{"compound": "Co(0001) (clean surface)", "system": "surface Co atom (bonded to 9 Co, and to 2 C of the adsorbate; 0.1 Å above the adsorbate-free surface's top heavy atom; one of 2 alike) beside intact adsorbed PhSH, 1.19 nm⁻² coverage", "method": "PBEsol ΔSCF on r2SCAN+rVV10 geometries", "remark": "its lab check passed, but had no case like this; at best metastable, as a reacted form is lower; about the mean of a spin-split line", "Co 2p3/2 CLS relative to the substrate component [eV]": -0.12}